an Y3Ni2Ge3(001) slab (space group Cmcm) (YGe-terminated, with Y beneath and, on the other side, Y-terminated, with Ni beneath) was studied in r²SCAN, where its surface energy averaged over both terminations equals 1.23 J/m² and its mean direction-averaged surface stress (tensile positive) equals 1.2 N/m.
Within r²SCAN, a Ru7IrO16(011) slab (space group Immm) (O-terminated, with RuO2, O, Ru, O, RuO2, O, Ru, O and IrO2 beneath and, on the other side, Ru-terminated, with O, RuO2, O, Ru, O and IrO2 beneath) is found to have a surface energy averaged over both terminations of 1.92 J/m² and a mean direction-averaged surface stress (tensile positive) of -0.3 N/m.
Within r²SCAN, a Fe7SnN2(001) slab (space group P4/mmm) (FeSn-terminated, with N beneath and, on the other side, N-terminated, with 2 Fe beneath) is found to have a surface energy averaged over both terminations of 0.91 J/m² and a mean direction-averaged surface stress (tensile positive) of 0.7 N/m.
an ordered Hg0.5Cd0.5Te(001) slab (space group Cm) (Hg-terminated, with Te and Cd beneath and, on the other side, Te-terminated, with Hg, Te and Cd beneath) was studied in r²SCAN+rVV10, where its surface energy averaged over both terminations equals 0.52 J/m² and its mean direction-averaged surface stress (tensile positive) equals 0.1 N/m.
a MgSi2B12(101) slab (space group Pnma) (B-terminated, with SiB3 beneath and, on the other side, B-terminated, with SiB3, Mg, 2 B, 2 B, B, SiB3, Mg, 3 B, Si, B, 2 B, 2 B, 3 B and Si beneath) was studied in r²SCAN, where its surface energy averaged over both terminations equals 2.88 J/m² and its mean direction-averaged surface stress (tensile positive) equals 0.4 N/m.
a Ba2Fe2N3(010) slab (space group Cmce) (N-terminated, with Ba beneath and, on the other side, Ba-terminated, with Fe beneath) was studied in r²SCAN, where its surface energy averaged over both terminations equals 0.88 J/m² and its mean direction-averaged surface stress (tensile positive) equals 0.2 N/m.
an ErRh3Si2(110) slab (space group Imma) (Si-terminated, with Rh beneath and, on the other side, Rh-terminated, with Er beneath) was studied in r²SCAN, where its surface energy averaged over both terminations equals 2.22 J/m² and its mean direction-averaged surface stress (tensile positive) equals 1.2 N/m.
The (10-11) surface of HgInPSe (space group R3m) (ending in Se over In and, on the other side, ending in Hg over P) was studied in r²SCAN+rVV10, where its surface energy averaged over both terminations equals 0.67 J/m² and its mean direction-averaged surface stress (tensile positive) equals 0.4 N/m.
Within r²SCAN, a η-Zr4Pd2O(100) slab (Zr-terminated, with 2 Pd beneath and, on the other side, terminated by 4 Zr, with Zr beneath) is found to have a surface energy averaged over both terminations of 1.87 J/m² and a mean direction-averaged surface stress (tensile positive) of 1.8 N/m.
Within r²SCAN, the (110) surface of SrMg4Ag2 (space group P42/mnm) (ending in 2 Mg over Mg2Ag and, on the other side, ending in Sr2Ag2 over 2 Mg) is found to have a surface energy averaged over both terminations of 0.82 J/m² and a mean direction-averaged surface stress (tensile positive) of 0.3 N/m.
Within r²SCAN, a PbZr3O8(112) slab (space group I-42m) (terminated by 2 O, with 2 O and PbZr3 beneath and, on the other side, terminated by 2 O, with O beneath) is found to have a surface energy averaged over both terminations of 1.15 J/m², an energy of filled surface states above the top of the valence band of 0.36 eV, an E_CBM − ESS (lowest unoccupied surface state) of 0.66 eV and a mean direction-averaged surface stress (tensile positive) of 4.3 N/m.
a Ba2Ag4In3Sn(001) slab (space group P-4m2) (In-terminated, with 2 Ag beneath and, on the other side, Ba-terminated, with Ag beneath) was studied in r²SCAN, where its surface energy averaged over both terminations equals 0.79 J/m² and its mean direction-averaged surface stress (tensile positive) equals 0.1 N/m.
Within r²SCAN, a NdAgPb(10-12) slab (space group P6_3mc) (Ag-terminated, with Pb and 2 Nd beneath and, on the other side, Pb-terminated, with Ag and 2 Nd beneath) is found to have a surface energy averaged over both terminations of 0.96 J/m² and a mean direction-averaged surface stress (tensile positive) of 0.8 N/m.
Within r²SCAN, the (110) surface of HoAl3 (space group Pm-3m) (ending in 2 Al over HoAl and, on the other side, ending in HoAl over 2 Al) is found to have a surface energy averaged over both terminations of 1.50 J/m² and a mean direction-averaged surface stress (tensile positive) of 0.9 N/m.
a Nb2P5(101) slab (space group Pnma) (terminated by half a layer of P, with P, 2 P, Nb, half a layer of P and Nb beneath and, on the other side, terminated by half a layer of P, with P, Nb, half a layer of P and Nb beneath) was studied in r²SCAN, where its surface energy averaged over both terminations equals 1.17 J/m² and its mean direction-averaged surface stress (tensile positive) equals 2.9 N/m.
Within r²SCAN, a Ni3VTe2Se2(001) slab (space group Cmm2) (Ni-terminated, with 2 Te beneath and, on the other side, terminated by 2 Se, with 2 Ni beneath) is found to have a surface energy averaged over both terminations of 0.59 J/m² and a mean direction-averaged surface stress (tensile positive) of -0.2 N/m.
Within r²SCAN, the (101) surface of BaAl2Ge2 (space group Pnma) (ending in Ge over Al and Ge) is found to have a surface energy averaged over both terminations of 0.80 J/m² and a mean direction-averaged surface stress (tensile positive) of 0.4 N/m.
a Fe3O4(101) slab (space group Imma) (Fe-terminated, with Fe and 4 O beneath and, on the other side, Fe-terminated, with 4 O beneath) was studied in r²SCAN, where its surface energy averaged over both terminations equals 1.36 J/m² and its mean direction-averaged surface stress (tensile positive) equals -2.3 N/m.
a Ti5Si(01-12) slab (space group R32) (TiSi-terminated, with Ti beneath and, on the other side, Ti-terminated, with Ti and Ti beneath) was studied in r²SCAN, where its surface energy averaged over both terminations equals 2.17 J/m² and its mean direction-averaged surface stress (tensile positive) equals 2.0 N/m.
Within r²SCAN, a Th2FeB10(100) slab (space group Pbam) (terminated by half a layer of B, with B and ThB2 beneath and, on the other side, terminated by half a layer of B, with B and Fe beneath) is found to have a surface energy averaged over both terminations of 2.75 J/m² and a mean direction-averaged surface stress (tensile positive) of 1.7 N/m.
Within r²SCAN+rVV10, a Cs3Zr7BCl20(01-12) slab (space group R-3c) (Cl-terminated, with Cl beneath and, on the other side, terminated by 2 Cl, with Zr beneath) is found to have a surface energy averaged over both terminations of 0.23 J/m², an E_CBM − ESS (lowest unoccupied surface state) of 0.21 eV and a mean direction-averaged surface stress (tensile positive) of 0.2 N/m.
a ZrRhGa(11-20) slab (space group P-62m) (terminated by 2 Ga, with 3 Rh beneath and, on the other side, Ga-terminated, with 2 Zr beneath) was studied in r²SCAN, where its surface energy averaged over both terminations equals 1.90 J/m² and its mean direction-averaged surface stress (tensile positive) equals 1.6 N/m.
a Zr2Co12P7(10-10) slab (space group P-6) (Co-terminated, with P, Co and Co beneath and, on the other side, Co-terminated, with P and Zr beneath) was studied in r²SCAN, where its surface energy averaged over both terminations equals 2.04 J/m² and its mean direction-averaged surface stress (tensile positive) equals 1.0 N/m.
Within r²SCAN+U, a Gd2V2O7(001) slab (space group C2) (O-terminated, with V beneath and, on the other side, V-terminated, with O beneath) is found to have a surface energy averaged over both terminations of 0.85 J/m² and a mean direction-averaged surface stress (tensile positive) of -0.7 N/m.